DFT results

GeS2 (space group Fdd2), (100) surface, 6.4 Å film | HSE06 | calculated bandgap energy 2.32 eV [experiment: bulk GeS2 (phase not stated): band gap 3.4 eV]
Pt2Cu (space group I4/mmm), (001) surface, 5.6 Å film | PBEsol | calculated bandgap energy 0.00 eV
monoclinic Mo2V7 (space group #12) | r2SCAN+D3(BJ)-ATM | calculated bandgap energy 0.00 eV
tetragonal Zn2HgCdS4 (space group #82) | WC | calculated bandgap energy 0.93 eV